crystal	symmetry	system	theory	remark	result
monoclinic P21/c ZrO2 with 6.25% cation-site Y doping and 1.56% of O sites vacant for charge compensation	-	in-plane lattice fixed to the polar phase's (001) plane at +1% biaxial strain, most stable orientation of this phase, one Zr30Y2O63 special quasirandom structure	LDA	not checked against measurements	energy relative to the polar Pca21 film -30.2 meV per formula unit
HfF4(100) surface	-	reaction HfH3* + F* + H2(g) → HfH4* + HF(g) at a top Hf atom (originally bonded to 6 F), 1.52 nm² supercell	r²SCAN+rVV10	not checked against measurements	reaction energy of the ligand's uptake 2.13 eV
sinoite (N2OSi2)	-	Sn_Si, charge -1, spin 1/2, about C1 symmetry, nucleus: N with 2 Si at 1.68 to 1.69 Å and 1 Sn at 2.05 Å, 2.05 Å from the atom with the most spin	HSE06	this charge is never the stable one	net p spin on the atom (in its PAW sphere) 0.030 electrons
InGaZnO4	P2/m	Ga on Zn's site next to a vacancy of O, with its cations ordered, on the O site with 2 Ga + 2 Zn neighbours at a mean 1.99 Å, net spin 1 μB at charge +2 and 0 μB at charge +1, in a metastable form at charge +2	HISS	one charge is never the lowest (negative U); the pair isn't bound at some charges; such values missed their lab check	emission width at 0 K (hole capture at charge +1) 0.48 eV
TiN(100) (clean surface)	-	reaction [C4H9S]* + Ru(C6H6)(chd) → [C4H9S]Ru(C6H6)* + chd (Ru(C6H6)(chd) = (benzene)(1,3-cyclohexadiene)ruthenium) at a full inhibitor layer of butanethiol (bound by BuSH → C4H9S* + ½ H2; 5.6 per nm²), less one molecule per cell,, surface cell area 1.78 nm²	rev-vdW-DF2//r²SCAN+rVV10	not checked against measurements; the reference layer relaxed to a lower form	reaction energy (from the separated reactants to the separated products) 2.55 eV
amorphous In-Ga-Zn oxide (In:Ga:Zn = 2:2:1)	-	interstitial H (charge 0; as H on metal; nearest metals In at 2.3 Å, Ga at 2.3 Å, In at 2.4 Å, Ga at 2.4 Å and Ga at 2.9 Å)	r2SCAN	not checked against measurements; a learned potential made the glass; this form is never the stable one in HSE06	standard deviation of the whole ESR pattern from In, Ga and H hyperfine splittings 32.6 mT; standard deviation of the whole ESR pattern from In, Ga and H hyperfine splittings (without the nucleus that adds most) 25.0 mT; participation ratio of the spin (as a share of a cell of about 170 atoms) 0.025
a-SiOC (9 at.% C, H-free, Si42C10O64 supercell)	-	one HCl molecule, closest guest–host pair H···O at 2.19 Å, in one cell's bottleneck, bounded by a ring of 7 Si plus 7 O and centred 2.33 Å from the nearest atom of the glass without the guest	PBE0-D3(BJ) on r²SCAN+rVV10 geometries	not checked against measurements; the glass is a bond-switching model; for the intact gas, which may also react with the glass	barrier to permeation (highest point of the easiest path through the glass, relative to the free gas) 1.10 eV; barrier to diffusion (highest point of the easiest path through the glass, relative to the lowest site) 1.58 eV
C2H5* → C2H4* + H* on Al-terminated RuAl(100) with 9.3 Al/nm² preadsorbed	-	supercell area of 1.07 nm²	rev-vdW-DF2	this method missed its lab check on clean surfaces' barriers	activation barrier from the adsorbed reactant 1.55 eV; reverse activation barrier from the separately adsorbed products 1.12 eV; energy of the transition state less that on the clean surface, both relative to the gas 0.45 eV
gas-phase dissociative ionization e⁻ + Me2NNH2 → (CH3)2NNH⁺ + H + 2 e⁻	-	parent molecule: 1,1-dimethylhydrazine	B2GP-PLYP-D3(BJ)//ωB97X-D3(BJ)	this method's mean absolute error is over its lab check's limit	thermochemical threshold energy at 0 K 9.79 eV
W impurity replacing Hf at the 180° DW on (010) in the polar o-phase (Pca2_1) of Hf0.5Zr0.5O2	-	tetragonal pattern preserved, polar layers aligned, layered cation ordering alternating along c, charge state +2, defect at (0, 0, 0) in the nonpolar parent cell, one defect per 53 Å² of wall area	r²SCAN on r²SCAN+rVV10 geometries	not checked against measurements; uncorrected for its images' field, which can attract the wall	size of its energy difference between the two domains 0.000 eV
SiI2–NiSi(010) adsorption system (nickel/silicon surface termination, Miller indices in the b < a < c setting)	-	-	rev-vdW-DF2	-	shortest bond from adsorbate I to surface Ni 2.69 Å; shortest bond from adsorbate Si to surface Si 2.30 Å; longest I-Si bond length within the adsorbate 2.60 Å
BN	F-43m	shear plane (111), shear direction [-1-12], remaining stresses zero	RPBE	not checked against measurements	engineering shear strain at the peak stress 24.5 %
isolated neutral Ni–Ru diatomic system	-	different orbitals for different spins, lowest state found	scalar-relativistic r²SCAN	spin-contaminated, so the true ground state's may differ	net number of unpaired spins (1 Å apart) 2; net number of unpaired spins (1.1 Å apart) 2
AlIr	Pm-3m	Ir-Al divacancy	PBEsol	the same calculation in r2SCAN missed its lab check on diffusion in compounds; pairs of vacancies form at almost no cost in this crystal	effective formation energy (stoichiometric crystal at 300 °C) 0.65 eV
amorphous TiO2 with 4.1 OH per nm²	-	reaction O-H* + TiCl4 → O-TiCl3* + HCl, 1.46 nm² cell, gas at 10 Pa	transition-state theory on optB88-vdW//r²SCAN+rVV10	not checked against measurements; one patch of a glass that a learned potential made	Arrhenius activation energy of desorption of the gaseous product (250 °C) 0.40 eV; log10 of the rate constant of desorption of the gaseous product in s⁻¹ (250 °C) 11.3
(0001) face of ruthenium with 25% of its hcp hollows filled by oxygen in a 2×2 superstructure	-	surface Ru atom (bonded to H and 9 Ru; 1.2 Å below the adsorbate-free surface's top heavy atom) beside intact adsorbed SiMe4, θ = 0.99 nm⁻²	r²SCAN+rVV10	-	bond length Ru-H 2.00 Å; shortest bond length Ru-Ru 2.58 Å; longest bond length Ru-Ru 2.71 Å
hexagonal WC	P-6m2	r2SCAN structure	PBEsol + Boltzmann transport with a constant mean free path	the same calculation in r2SCAN missed its lab check	ordinary weak-field Hall coefficient at 295 K (negative if electron-like) (field along a) 7.61 ×10⁻¹⁰ m³/C; ordinary weak-field Hall coefficient at 295 K (negative if electron-like) (field along c) 11.8 ×10⁻¹⁰ m³/C; ordinary weak-field Hall coefficient at 295 K (negative if electron-like) (averaged over directions) 9.01 ×10⁻¹⁰ m³/C
gas-phase dissociative electron attachment e⁻ + RuCp(SiH3)(CO) → Ru(SiH3)(CO) + Cp⁻	-	-	ωB97M-V//ωB97X-D3(BJ)	not checked against measurements	thermochemical threshold energy at 0 K 2.52 eV
planar-constrained hexagonal h-AlN with 33.3% of the cations replaced by Mg and 16.7% by V	-	stress-free, Al24Mg16V8N48 SQS supercell, one configuration	r²SCAN+rVV10	not checked against measurements	lattice constant a 3.392 Å; lattice constant c 4.168 Å
bare monoclinic ZrO2(-111)	-	ordered monolayer of the alcohol C12H26O (R-OH → RO* + H*, R = dodecyl, H* on a surface anion), 2.25 molecules per nm², 1 per cell	rev-vdW-DF2	not checked against measurements	reaction energy per molecule (from the uncoated surface and the gas, negative if favourable) -2.31 eV; reaction energy per area (from the uncoated surface and the gas, negative if favourable) -5.2 eV/nm²
wurtzite CdS	P63mc	Sn on Cd's site	r²SCAN+rVV10 with HSE06 band edges	a charge may not be stable; such peaks were too low in GaN	emission peak if radiative (hole capture at charge +1) 0.64 eV
cubic O3Sc2	Ia-3	interstitial Li diffusion, path: the lowest for long-range travel, charge +1	HSE06	a rival form or path lies close; not checked against measurements	lowest principal value of the saddle's elastic dipole less the ground state's orientation average (positive if it expands the crystal) -4.6 eV; middle principal value of the saddle's elastic dipole less the ground state's orientation average (positive if it expands the crystal) 1.5 eV; highest principal value of the saddle's elastic dipole less the ground state's orientation average (positive if it expands the crystal) 3.1 eV
the gas-phase reaction [InF]2 → 2 InF	-	-	ωB97M(2)//PBE0-D3(BJ)	-	dissociation enthalpy at 298 K 134.2 kJ/mol
amorphous oxide of In and Zn in the atomic ratio 2:1	-	O atom (bonded to 2 In and 2 Zn; 2.98 Å from the defect) at an O vacancy holding two H (charge 0; as two H on metals; the missing O was bonded to 2 In and 2 Zn; nearest metals In at 2.1 Å, Zn at 2.2 Å, Zn at 2.3 Å, In at 2.3 Å and Zn at 3.3 Å)	HSE06 on r²SCAN geometries	such values missed their lab check; a learned potential made the glass	quadrupole coupling C_Q of ¹⁷O 2.56 MHz
amorphous mixed oxide of indium, gallium and zinc in the atomic proportions 2:1:2	-	O atom (bonded to 1 In and 2 Zn; 3.52 Å from the defect) at an O vacancy holding one H (charge +1; as H on metal; the missing O was bonded to 1 In, 1 Ga and 1 Zn; nearest metals Ga at 1.6 Å, Zn at 2.0 Å, In at 2.4 Å, Zn at 3.5 Å and Zn at 3.7 Å)	r2SCAN	such values missed their lab check; a learned potential made the glass	quadrupole coupling C_Q of ¹⁷O 3.71 MHz; field-gradient asymmetry η 0.14
step WO(OH)* + H* → WO* + H2O* on the Si-terminated (112) facet of the tetragonal phase of WSi2	-	-	r²SCAN+rVV10//rev-vdW-DF2	the same calculation in rev-vdW-DF2 missed its lab check; the saddle is only one stage's, and another may be higher; DFT didn't follow the whole path	activation barrier from the separately adsorbed reactants 1.94 eV
bare copper(111)	-	bis(ethylcyclopentadienyl)ruthenium adsorbed on a full inhibitor layer of acetic acid (bound by AcOH → C2H3O2* + ½ H2; 6.7 per nm²), less one molecule per cell,, supercell area 1.48 nm², p_gas = 10 Pa	transition-state theory on rev-vdW-DF2//r²SCAN+rVV10	not checked against measurements; with estimated vibrations	log10 of the equilibrium fractional coverage by the intact molecule, ignoring reactions (250 °C) -9.5
aqueous cleavage of the Si-O bond of SiF2-O in the ring SiF2O(SiH2O)4 (a cluster model of SiO2) by acid hydrolysis with H3O⁺	-	extra explicit waters: 3, etchant: 1 M, mechanism: associative, path: alternative to the lowest found	LC-ωPBE-D3(BJ)/SMD//B3LYP-D4	this method missed its lab check; probably too high, as the hydronium must stay beside the bond	Gibbs energy barrier at 25 °C (largest rise from the reactants or any minimum reached first) 78.8 kJ/mol
FeSi-type RuSi	P2_13	B_Si	r²SCAN with HSE06 band edges	this method missed its lab check	highest stable charge 0.00 e; lowest stable charge -1 e
bare W(110)	-	C atom (bonded to 3 C and Ru; one of 2 alike) of intact adsorbed tricarbonyl(2,3-dimethylbutadiene)ruthenium, coverage 0.88 per nm²	r²SCAN ΔSCF on r²SCAN+rVV10 geometries	not checked against measurements; at best metastable, as a reacted form is lower	initial-state part of the C 1s shift (relative to C bonded to 3 C and Ru in gaseous Ru(dmbd)(CO)3, after adding the adsorbate-free surface's work function) 0.78 eV
reaction Ti(N(CH3)2)3Cp(g) + 2 SiH2I2(g) → TiSi2(s) + CpH(g) + 3 CH3NCH2(g) + H2(g) + 4 HI(g)	-	-	optB88-vdW//rev-vdW-DF2	this method missed its lab check, putting depositions too far uphill	electronic reaction energy 7.11 eV; reaction free energy with each gas at 1 bar (200 °C) 2.47 eV; reaction free energy with each gas at 1 bar (300 °C) 1.64 eV; reaction free energy with each gas at 1 bar (400 °C) 0.81 eV
BCl3 on H-terminated diamond(100)-(2×1), one H per dimer atom	-	molecular adsorption, coverage 0.99 nm⁻²	HSE06-D3//r²SCAN+rVV10	not checked against measurements	adsorption energy (negative if bound) -0.36 eV